Calculated properties

[HISS] vacancy-ordered double perovskite PdRb2Br6 (space group No. 225), (110) surface plane, 7.3 Å thick: theoretical band gap = 2.4 eV
[WC] trigonal Mg2SiO4 (space group No. 164), substitutional bismuth impurity at the silicon site, substitution level 1/6 (remark: doubtful: it includes the strain energy of another functional's geometry): substitution energy = 7.8 eV
[r²SCAN] monoclinic Tl3Cs2IBr4 (space group No. 8): energy of mixing from Cs2Tl3I5 and Cs2Tl3Br5 in the C2/m structure = 4.744 meV/atom
[HSE06] cubic AuScBa2O6 (space group No. 225): theoretical widest gap near the Fermi level = 3.097 eV, theoretical gap between filled and empty levels = 3.097 eV
[PBEsol] orthorhombic Ni2Si (space group No. 59), neutral nickel vacancy defect (12-fold site), periodic cell with 36 atoms: density of states within about 0.4 eV of the Fermi level = 0.469 states/eV per atom
[WC] Cd8Se5Te3 (space group P3m1), neutral Cd vacancy (site 2 of 8), 48-atom cell, from the pure elements (remark: doubtful: it includes the strain energy of another functional's geometry): formation energy = 2.0 eV
[r²SCAN] monoclinic BiPd4Se (space group No. 12), substitutional manganese impurity at the palladium site (next to 1 Bi, 7 Pd and 3 Se), substitution level 1/16: density of states within about 0.4 eV of the Fermi level = 0.480 states/eV per atom, spin polarisation near the Fermi level = -1.67 %, net spin moment of the cell = 4.089 μB, largest spin moment on one atom = 4.221 μB
[HSE06] monoclinic CdSbSe2I (space group No. 12), (100) surface plane, 13.5 Å thick: theoretical band gap = 1.2 eV
[r²SCAN] Al3RuNb2, (10-10)-oriented film, ~13 Å thick, indexed on the ordered crystal's axes, outermost Al replaced by Si: work function = 4.0 eV
[PET-OMat-S (machine-learned potential)] MnCuGa (space group P-6m2), (11-20) surface, 6.1 Å film: surface energy = 1.3 J/m²
[SG4] L10 VIr (space group P4/mmm), Zn substituting for V, 1 in 16 (remark: doubtful: it includes the strain energy of another functional's geometry): substitution energy = 0.7 eV
[PET-OMAD-S (machine-learned potential)] tetragonal Pd3ScCa2 (space group No. 123): lowest optical phonon at the zone centre (negative if imaginary) = 60.56 cm⁻¹